First-principles data

At the r²SCAN level, a neutral Ti vacancy in TiTaSi4 [Amm2] (30-atom cell) shows a density of states within about 0.4 eV of the Fermi level of 0.307 states/eV per atom.
According to r²SCAN+D3(BJ), I_Se (site 2 of 3) in NbWSe3Te [No. 156] (1/12 substitution) (remark: doubtful: the average over energy may be far from the value at the Fermi level itself, and can even change the other way) has a density of states within about 0.4 eV of the Fermi level of 0.293 states/eV per atom.
At the GGA-PBEsol level, fcc calcium metal shows a density of states within about 0.4 eV of the Fermi level of 1.169 states/eV per atom, a Drude plasma energy (mean over directions) of 4.087 eV and a resistivity times mean free path, ρλ (mean over directions) of 11.87 10⁻¹⁶ Ω m².
At the GGA-PBE level, N substituting for C (site 1 of 6) in HfTaC2 [Cm] (16.7% N) shows a density of states within about 0.4 eV of the Fermi level of 0.276 states/eV per atom.
At the LAK level, Ti3Co3Ge2Si [No. 174] shows a density of states within about 0.4 eV of the Fermi level of 0.665 states/eV per atom.
According to GGA-PBEsol, ferrous aluminate [No. 141] (remark: doubtful) has a density of states within about 0.4 eV of the Fermi level of 0.395 states/eV per atom.
At the r²SCAN+D3(BJ) level, HfZrCSi [No. 26] shows a density of states within about 0.4 eV of the Fermi level of 0.262 states/eV per atom.
At the LDA level, B_N in rock-salt indium mononitride (1/16 substitution) (remark: doubtful: the average over energy may be far from the value at the Fermi level itself, and can even change the other way) shows a density of states within about 0.4 eV of the Fermi level of 0.245 states/eV per atom.
At the r²SCAN level, Ni_Al (next to 10 Al and 3 Co) in Co2Al5 [No. 194] (1/20 substitution) shows a density of states within about 0.4 eV of the Fermi level of 0.413 states/eV per atom.
At the r²SCAN+rVV10 level, ZrTiSi2 [No. 31] shows a density of states within about 0.4 eV of the Fermi level of 0.338 states/eV per atom.
At the rev-vdW-DF2 level, Pb_Ti (site 1 of 2) in ZrTi3N4 [No. 12] (dopant: Pb, 8.33%) shows a density of states within about 0.4 eV of the Fermi level of 0.378 states/eV per atom.
According to LDA, O_N (site 2 of 3) in HfZrTiN3 [No. 5] (1/15 substitution) has a density of states within about 0.4 eV of the Fermi level of 0.393 states/eV per atom.
According to GGA-PBEsol, a neutral Co vacancy in CoCu [R-3m] (32-atom cell) has a density of states within about 0.4 eV of the Fermi level of 0.964 states/eV per atom, a spin polarisation near the Fermi level of -64.61 %, a net spin moment of the cell of 23.89 μB and a largest spin moment on one atom of 1.620 μB.
At the GGA-PBE level, Sc6In2CN [No. 225] shows a density of states within about 0.4 eV of the Fermi level of 0.349 states/eV per atom.
According to r²SCAN, Cu_Co (next to 4 Co, 4 Fe and 4 Ni) in PtFeCo3Ni3 [No. 99] (doped with 16.7% copper and biaxially strained by -1.5% in the (001) plane) has a density of states within about 0.4 eV of the Fermi level of 0.793 states/eV per atom, a spin polarisation near the Fermi level of -60.10 %, a net spin moment of the cell of 19.76 μB and a largest spin moment on one atom of 3.008 μB.
At the GGA-PBEsol level, Se_N (next to 5 Hf and 1 Zr) in Hf5ZrN6 [No. 12] (dopant: Se, 8.33%) shows a density of states within about 0.4 eV of the Fermi level of 0.303 states/eV per atom.
According to GGA-PBE, TaW3Mo2 [Amm2] has a density of states within about 0.4 eV of the Fermi level of 0.461 states/eV per atom.
At the GGA-PBEsol level, Hg substituting for In in Sr2Pd2In [P-1] (1 in 6) shows a density of states within about 0.4 eV of the Fermi level of 0.466 states/eV per atom.
According to LDA, SnSi3CGe3 [Pmm2] has a density of states within about 0.4 eV of the Fermi level of 0.150 states/eV per atom.
At the GGA-PBE level, O_N (next to 2 Cr and 4 Ti) in CrTiN2 [No. 123] (1/16 substitution) (remark: doubtful: the average over energy may be far from the value at the Fermi level itself, and can even change the other way) shows a density of states within about 0.4 eV of the Fermi level of 0.410 states/eV per atom and a spin polarisation near the Fermi level of 0.57 %.
At the LAK level, neutral V_W in WPt [No. 123] (periodic cell with 32 atoms) shows a density of states within about 0.4 eV of the Fermi level of 0.669 states/eV per atom.
At the GGA-PBEsol level, Al_Si (site 4 of 4) in SnSi4C3Ge2 [No. 8] (1/12 substitution) shows a density of states within about 0.4 eV of the Fermi level of 0.184 states/eV per atom.
At the GGA-PBEsol level, CoAuAs2S2 [No. 4] shows a density of states within about 0.4 eV of the Fermi level of 0.521 states/eV per atom.
According to optB88-vdW, W4Ge3Si5 [No. 8] has a density of states within about 0.4 eV of the Fermi level of 0.182 states/eV per atom.